DFT results

1. B19 VPt, T/K = 600: DFT-r2SCAN median free path (heat carriers) 18 nm, median speed (heat carriers) 2.5 km/s, median lifetime (heat carriers) 7.4 ps
2. LiSr2CoN2 (P4_2/mnm), T/K = 300: DFT-r2SCAN lattice thermal conductivity within one 100 nm grain (a) 6.9 W/(m K), lattice thermal conductivity within one 100 nm grain (b) 6.9 W/(m K), lattice thermal conductivity within one 100 nm grain (c) 4.3 W/(m K)
3. fct FePt, T/K = 600: DFT-r2SCAN (remark: metallic, and in good metals electrons carry most of the heat; by PBEsol, their part is 190 W/(m K) at 300 K; the lattice part leaves out scattering by electrons, so may be too high) lattice thermal conductivity 4.0 W/(m K), isotopically pure lattice thermal conductivity 4.0 W/(m K), lattice thermal conductivity in 100 nm grains 3.2 W/(m K), lattice thermal diffusivity 1.4 mm²/s, isochoric heat capacity 2.94 MJ/(m³ K), heat capacity weighted anharmonic linewidth percent of frequency 6.1
4. CaTi2F10 (C2): DFT-r2SCAN strongest Raman line 629 cm-1, strongest Raman line percent of area 19, strongest Raman line efficiency 26 ×10⁻⁹ per cm per sr, total Raman efficiency 130 ×10⁻⁹ per cm per sr, mean electronic permittivity 2.18
5. CaAs (P-62m), T/K = 600: r²SCAN+rVV10 frequency below which heat is carried in 100 nm grains (50%) 72 cm-1, frequency below which heat is carried in 100 nm grains (90%) 162 cm-1
6. Ba2GeO4 (Pnma): DFT-r2SCAN rms displacement along one axis at 0 K (Ba) 0.041 Å, rms displacement along one axis at 0 K (Ge) 0.038 Å, rms displacement along one axis at 0 K (O) 0.064 Å
7. SnGe2Si (I-42d), mobile holes (h⁺): HSE06+SOC Seebeck coefficient at 300 K (doping 1e+18 per cm³) 403 μV/K, Seebeck coefficient at 300 K (doping 1e+19 per cm³) 219 μV/K, Seebeck coefficient at 300 K (doping 1e+20 per cm³) 93 μV/K, Seebeck coefficient at 300 K (doping 1e+21 per cm³) 31 μV/K
8. Cd2Ge2AsP3 (C2), conduction electrons: r²SCAN+SOC highest power factor over relaxation time (300 K) 10 ×10¹⁰ W/(m K² s), highest power factor over relaxation time (600 K) 37 ×10¹⁰ W/(m K² s), highest power factor over relaxation time (900 K) 69 ×10¹⁰ W/(m K² s)
9. WO3 (P2_1/c), conduction electrons: HSE06+SOC highest power factor over relaxation time (300 K) 13 ×10¹⁰ W/(m K² s), highest power factor over relaxation time (600 K) 29 ×10¹⁰ W/(m K² s), highest power factor over relaxation time (900 K) 51 ×10¹⁰ W/(m K² s)
10. FeSb3(PO4)6 (R3): r²SCAN+U and HSE06 highest polar longitudinal frequency 1284 cm-1
11. GeNb3S6 (P6_3/mcm): DFT-r2SCAN (remark: without LO-TO splitting) highest zone-center phonon frequency 395 cm-1
12. Mn2FeF6 (P4_2/mnm): r²SCAN+U formation energy -2.81 eV/atom
13. CdS (P6_3mc): DFT-r2SCAN Frohlich coupling (hole) 1.3, Frohlich coupling (electron) 0.54
14. Lu3CuO6 (P-1): DFT-r2SCAN electron Frohlich coupling 2.69, electron polaron binding 149 meV, electron polaron mass 3.4 m_e, hole Frohlich coupling 2.90, hole polaron binding 159 meV, mean longitudinal polar phonon 53 meV
15. K2MnV2O7 (P-42_1m): r²SCAN+U mean on site force constant (K) 36 N/m, mean on site force constant (Mn) 171 N/m, mean on site force constant (V) 806 N/m, mean on site force constant (O) 243 N/m
16. Sr2FeAlO6 (P4/mmm): r²SCAN+U (remark: without LO-TO splitting) highest zone-center phonon frequency 635 cm-1